First-principles data

PBE run on RuIrCu6Al8 in Cmmm finished: formation energy = -0.36 eV per atom
PBEsol run on CuSn4, (110) film, about 8 Å thick finished: lattice constant a = 6.280 Å, lattice constant b = 6.694 Å, mean distance to the nearest neighbour = 2.653 Å, height between the outermost atoms = 7.110 Å
HSE06@PBE run on Ga4Te2SeS in Cm, sheet, 2 layers finished: calculated band gap = 1.73 eV
PBE run on ordered W0.5Mo0.5O3 in Pm, no. 6, 2D form, N = 2 layers (remark: doubtful) finished: electron affinity = 7.07 eV
PET-OMAD-S (machine-learned potential) run on ordered Hf0.5Ti0.5Si2 in Amm2, no. 38 finished: lowest optical phonon at the zone centre (negative if imaginary) = 152.4 cm⁻¹
PET-OMat-S (machine-learned potential) run on Li3NbS2Te2 in Cmm2, no. 35, neutral sulfur-on-tellurium antisite (S_{Te}), 32-site supercell, all Δμ = 0 relative to the elemental phases finished: formation energy = -0.99 eV
PBEsol0 run on ordered Cs0.5Rb0.5I in R-3m, no. 166 finished: calculated widest gap near the Fermi level = 5.424 eV, calculated gap between filled and empty levels = 5.424 eV
PBEsol run on AsGaIn2P2 (010) in Imm2, no. 44, thickness t = 6.1 Å finished: mean distance to the nearest neighbour = 2.451 Å, distance between the film's outermost nuclei = 4.358 Å, shortest distance between two atoms = 2.394 Å
EAM (force field) run on intermetallic Fe2CoNi in P4/mmm, no. 123 finished: elastic constant C44 = 116.0 GPa
PBE+D3(BJ) run on ordered Sb2Se0.5Te2.5 in P2/m, no. 10, 2D form, 1-layer finished: ionization potential = 4.88 eV
PBEsol run on C40 tantalum disilicide (0001) in P6422, no. 181, thickness t = 4.4 Å finished: mean distance to the nearest neighbour = 2.557 Å, distance between the film's outermost nuclei = 2.396 Å, shortest distance between two atoms = 2.557 Å
RPBE run on BC2P (110) in P2221, no. 17, thickness t = 14.3 Å finished: ionization potential = 4.94 eV
PBEsol run on Li2CdZnF6 in R3, Na substituting for Li (3-fold site), 1 in 8 finished: substitution energy = 0.64 eV
PBEsol run on YSi2NbO8 in I-4 finished: lattice constant a = 4.734 Å, lattice constant c = 10.60 Å
HSE06 run on chromic iodide, 2D form finished: electron affinity = 4.49 eV
Stillinger-Weber (force field) run on S2TeZn3 in R3, no. 146 finished: elastic constant C44 = 29.78 GPa, highest zone-centre vibration of the computed cell = 434.6 cm⁻¹